- Mn2TiGa [Fm-3m], double counting: fixed, bands: pbesol, kelvin: 600: PBEsol+DMFT at 600 K with a fixed double counting, paramagnetic paramagnet's gap by DMFT 0.0 eV, mass enhancement by DMFT 3.90, electronic heat capacity coefficient γ by DMFT, per formula unit 63.1 mJ/(mol K²), lasting local moment by DMFT 1.99 μB, instantaneous local moment by DMFT 2.72 μB
- antiperovskite Ni3InN, double counting: fixed, bands: r2scan, kelvin: 600: r²SCAN+DMFT at 600 K with a fixed double counting, paramagnetic paramagnet's gap by DMFT 0.0 eV, mass enhancement by DMFT 1.30, electronic heat capacity coefficient γ by DMFT, per formula unit 3.6 mJ/(mol K²), paramagnet's largest lasting local moment along one axis by DMFT 0.03 μB, largest instantaneous local moment along one axis by DMFT 1.01 μB
- Nb2Fe [Cmmm], double counting: fixed, bands: pbesol, kelvin: 600: PBEsol+DMFT at 600 K with a fixed double counting, paramagnetic paramagnet's gap by DMFT 0.0 eV, mass enhancement by DMFT 1.74, electronic heat capacity coefficient γ by DMFT, per formula unit 12.2 mJ/(mol K²), paramagnet's largest lasting local moment along one axis by DMFT 0.74 μB, largest instantaneous local moment along one axis by DMFT 1.93 μB
- Mn2FeN2 [I4/mmm], double counting: fixed, bands: pbesol, kelvin: 600: PBEsol+DMFT at 600 K with a fixed double counting, paramagnetic paramagnet's gap by DMFT 0.0 eV, paramagnet's largest lasting local moment along one axis by DMFT 3.46 μB, largest instantaneous local moment along one axis by DMFT 3.69 μB
- Bi2Ru2O7 [Fd-3m], double counting: following, bands: r2scan, kelvin: 600: r²SCAN+DMFT at 600 K, paramagnetic paramagnet's gap by DMFT 0.0 eV, paramagnet's largest lasting local moment along one axis by DMFT 0.81 μB, largest instantaneous local moment along one axis by DMFT 1.72 μB
- NbVSe4 [P-6m2], double counting: fixed, bands: pbesol, kelvin: 600: PBEsol+DMFT at 600 K with a fixed double counting, paramagnetic paramagnet's gap by DMFT 0.0 eV, mass enhancement by DMFT 1.48, electronic heat capacity coefficient γ by DMFT, per formula unit 24.3 mJ/(mol K²), paramagnet's largest lasting local moment along one axis by DMFT 0.67 μB, largest instantaneous local moment along one axis by DMFT 1.90 μB
- Hf2Ni9Ge [P4/mmm]: PBEsol+DMFT at 600 K with a fixed double counting, paramagnetic paramagnet's gap by DMFT 0.0 eV, mass enhancement by DMFT 1.30, electronic heat capacity coefficient γ by DMFT, per formula unit 7.2 mJ/(mol K²), largest instantaneous local moment along one axis by DMFT 1.01 μB, paramagnet's largest lasting local moment along one axis by DMFT 0.06 μB
- VPdAu [Imm2], double counting: fixed, bands: pbesol, kelvin: 600: PBEsol+DMFT at 600 K with a fixed double counting, paramagnetic paramagnet's gap by DMFT 0.0 eV, mass enhancement by DMFT 1.55, electronic heat capacity coefficient γ by DMFT, per formula unit 7.7 mJ/(mol K²), paramagnet's largest lasting local moment along one axis by DMFT 0.64 μB, largest instantaneous local moment along one axis by DMFT 2.11 μB
- WMn2 [P63/mmc], double counting: fixed, bands: pbesol, kelvin: 600: PBEsol+DMFT at 600 K with a fixed double counting, paramagnetic paramagnet's gap by DMFT 0.0 eV, mass enhancement by DMFT 1.60, electronic heat capacity coefficient γ by DMFT, per formula unit 13.5 mJ/(mol K²), paramagnet's largest lasting local moment along one axis by DMFT 0.70 μB, largest instantaneous local moment along one axis by DMFT 2.16 μB
- Nb7WMn4Ge2 [Pmm2], double counting: fixed, bands: r2scan, kelvin: 600: r²SCAN+DMFT at 600 K with a fixed double counting, paramagnetic paramagnet's gap by DMFT 0.0 eV, mass enhancement by DMFT 1.50, electronic heat capacity coefficient γ by DMFT, per formula unit 34.9 mJ/(mol K²), paramagnet's largest lasting local moment along one axis by DMFT 0.76 μB, largest instantaneous local moment along one axis by DMFT 2.15 μB
- Zr2CrSi2 [P4/mbm], double counting: fixed, bands: r2scan, kelvin: 600: r²SCAN+DMFT at 600 K with a fixed double counting, paramagnetic paramagnet's gap by DMFT 0.0 eV, mass enhancement by DMFT 1.41, electronic heat capacity coefficient γ by DMFT, per formula unit 8.5 mJ/(mol K²), paramagnet's largest lasting local moment along one axis by DMFT 0.60 μB, largest instantaneous local moment along one axis by DMFT 2.06 μB
- Pd13Te3 [Fd-3m]: r²SCAN+DMFT at 600 K with a fixed double counting, paramagnetic paramagnet's gap by DMFT 0.0 eV, mass enhancement by DMFT 1.05, largest instantaneous local moment along one axis by DMFT 0.65 μB, paramagnet's largest lasting local moment along one axis by DMFT 0.03 μB
- TiIrZn [P-3m1]: r²SCAN+DMFT at 600 K with a fixed double counting, paramagnetic paramagnet's gap by DMFT 0.0 eV, mass enhancement by DMFT 1.06, electronic heat capacity coefficient γ by DMFT, per formula unit 1.5 mJ/(mol K²), largest instantaneous local moment along one axis by DMFT 1.57 μB, paramagnet's largest lasting local moment along one axis by DMFT 0.06 μB
- MoZn3 [Pm-3m]: r²SCAN+DMFT at 600 K with a fixed double counting, paramagnetic paramagnet's gap by DMFT 0.0 eV, mass enhancement by DMFT 1.10, electronic heat capacity coefficient γ by DMFT, per formula unit 2.0 mJ/(mol K²), largest instantaneous local moment along one axis by DMFT 1.61 μB, paramagnet's largest lasting local moment along one axis by DMFT 0.05 μB
- FeRh3Bi12 [R-3], double counting: fixed, bands: r2scan, kelvin: 600: r²SCAN+DMFT at 600 K with a fixed double counting, paramagnetic paramagnet's gap by DMFT 0.0 eV, paramagnet's largest lasting local moment along one axis by DMFT 1.03 μB, largest instantaneous local moment along one axis by DMFT 1.87 μB
- Cr2Cd2C [P-3m1], double counting: fixed, bands: r2scan, kelvin: 600: r²SCAN+DMFT at 600 K with a fixed double counting, paramagnetic paramagnet's gap by DMFT 0.0 eV, paramagnet's largest lasting local moment along one axis by DMFT 0.69 μB, largest instantaneous local moment along one axis by DMFT 2.13 μB